DFT results

## NpBr4 (P2/c)
HSE06 results
calculated E_g: 2.31 eV

## Ti6IrBi2 (P-62m)
r2SCAN results
shortest Ti–Ir bond length: 2.53 Å
shortest Ti–Bi bond length: 2.89 Å

## Ca2ZnGa3 (Cm)
r2SCAN results
average imaginary part of the interband relative permittivity (800–2500 nm): 21

## LaMnFeP2 (I-4m2)
r2SCAN results
ΔH_f: -0.96 eV/atom

## NbAuB (Cmcm)
r2SCAN results
mean atomic volume: 13.4 Å^3/atom

## Ni2HfGe (P63/mmc)
r2SCAN results
DOS(E_F) (with SOC): 0.74 per eV per atom

## triclinic Ag2Mo2O7
r2SCAN shifted to the HSE06 gap results
direct absorption edge (α = 1 μm⁻¹): 3.19 eV
calculated absorption threshold measured from the band-gap energy: 0.10 eV
direct absorption edge (α = 10 μm⁻¹): 3.43 eV
α_direct at λ = 589 nm: 0.00 per μm
limiting efficiency of a 0.5-micrometre-thick solar cell based on the direct absorption spectrum: 2.8 %

## SrDyAgSe3 (P21/m)
r2SCAN+rVV10 results
effective mass of electrons: 0.44 m_e

## Zr2PdCu (P4/mmm)
r2SCAN results
wavelength of the reflectance dip: 400 nm
reflectivity at the dip wavelength: 30 %

## CeNi2P2 (I4/mmm)
r2SCAN results
calculated density: 7.18 g/cc

## La4As2O4S5 (P1)
r2SCAN results
ΔH_f: -2.35 eV/atom

## LaIrGa (P63/mmc)
r2SCAN results
principal component of the electric field gradient at the lanthanum site: -12.6 ×10²¹ V/m²
EFG asymmetry (La): 0.00
absolute value of the nuclear quadrupole coupling constant of lanthanum: 62.7 MHz
highest ν_NQR(La): 13.4 MHz
principal component of the electric field gradient at the gallium site: 16.0 ×10²¹ V/m²
EFG asymmetry (Ga): 0.00

## SrCaGa2Si2 (P63/mmc)
r2SCAN results
principal component of the electric field gradient at the silicon site: -1.39 ×10²¹ V/m²
EFG asymmetry (Si): 0.00

## LaIrPtGa5 (Imm2)
r2SCAN results
partial DOS of La 5d states at E_F per eV and La atom: 0.32
partial DOS of La 4f states at E_F per eV and La atom: 0.12
partial DOS of Ir 5d states at E_F per eV and Ir atom: 0.39
partial DOS of Pt 5d states at E_F per eV and Pt atom: 0.16
partial DOS of Ga 4s states at E_F per eV and Ga atom: 0.039
partial DOS of Ga 4p states at E_F per eV and Ga atom: 0.21

## Rb2CoPt2Se4 (C2/m)
r2SCAN+rVV10 results
average Bader volume per Rb atom: 28.0 Å^3
average Bader volume per Co atom: 14.2 Å^3
average Bader volume per Pt atom: 23.3 Å^3
average Bader volume per Se atom: 29.8 Å^3

## Ti2In (I4/mmm)
r2SCAN results
imaginary part of the interband dielectric function at 3 eV: 15
imaginary part of the interband dielectric function at 5 eV: 9.0

## PbInF4 (P-1)
r2SCAN+SOC results
electronic band gap at the r2SCAN+SOC level: 2.80 eV

## KH2C10O8S4 (P-1)
r2SCAN results
CIE 1976 lightness: 46
redness (a*): -8
yellowness (b*): 7
chroma C*: 10

## RuRh5Pt6 (Immm)
r2SCAN results
ΔH_f: -0.01 eV/atom

## SrRuVO6 (P3)
r2SCAN results
T_CW: -56 K

## C15H12Cl2O2 (P-1)
r2SCAN+rVV10 results
average Bader volume per C atom: 9.8 Å^3
average Bader volume per H atom: 6.0 Å^3
average Bader volume per O atom: 17.1 Å^3
average Bader volume per Cl atom: 29.5 Å^3

## Zr4MnNiAs2 (Pm)
r2SCAN results
average Bader volume per Zr atom: 15.6 Å^3
average Bader volume per Mn atom: 19.2 Å^3
average Bader volume per Ni atom: 18.5 Å^3
average Bader volume per As atom: 22.7 Å^3

## CaLa2IrO6 (P21/c)
r2SCAN results
first-order pressure coefficient of the electronic gap: -3.7 meV/GPa
calculated slope of E_g versus the natural logarithm of volume: 0.56 eV
calculated slope of the minimum direct gap vs. ln(V/V_0): 0.09 eV
logarithmic volume derivative of the magnetic moment: 0.10
bulk modulus of elasticity: 153 GPa

## CaB3O4(OH)3·H2O (P21)
r2SCAN results
calculated density: 2.46 g/cc
experimental value: Ca2B6O11(H2O)5 (colemanite, P21/c): density = 2.4 g/cm³

## Co3Zn10 (Fmm2)
r2SCAN results
mean atomic volume: 13.2 Å^3/atom

## RbTlUBr6 (P-31c)
r2SCAN+U results
principal component of the electric field gradient at the rubidium site: 1.09 ×10²¹ V/m²
EFG asymmetry (Rb): 0.00
absolute value of the nuclear quadrupole coupling constant of rubidium: 3.51 MHz
highest ν_NQR(Rb): 1.75 MHz
principal component of the electric field gradient at the thallium site: 4.38 ×10²¹ V/m²
EFG asymmetry (Tl): 0.00

## Pd2Pt8Cu (C2/m)
r2SCAN results
mean atomic volume: 15.7 Å^3/atom

## Y2NiIr (Fm-3m)
r2SCAN results
unscreened free-electron (Drude) plasma energy: 5.41 eV
lowest plasmon energy: 10.78 eV
localised surface plasmon Q factor (−ε_1/ε_2) for 633 nm light: 0.30
solar absorptance at zero transmittance: 42 %
luminous transmittance of a 10 nm thick film: 43 %
average imaginary part of the interband relative permittivity (800–2500 nm): 29

## Ca2InGaO5 (Cmc21)
r2SCAN results
elastic shear modulus: 63.5 GPa
Young's modulus E: 163 GPa
Poisson ratio (ν): 0.28
calculated density: 4.94 g/cc
bulk modulus of elasticity: 123 GPa
universal elastic anisotropy index: 0.36

## Rb3Sc3US8 (R-3m)
r2SCAN+rVV10 results
ΔH_f: -1.98 eV/atom

## CaCu2Si (Cmcm)
r2SCAN results
principal component of the electric field gradient at the calcium site: 2.58 ×10²¹ V/m²
EFG asymmetry (Ca): 0.47
absolute value of the nuclear quadrupole coupling constant of calcium: 2.54 MHz
highest ν_NQR(Ca): 0.532 MHz
principal component of the electric field gradient at the copper site: 3.02 ×10²¹ V/m²
EFG asymmetry (Cu): 0.51

## Ce3NS3 (Pnma)
r2SCAN results
calculated density: 5.41 g/cc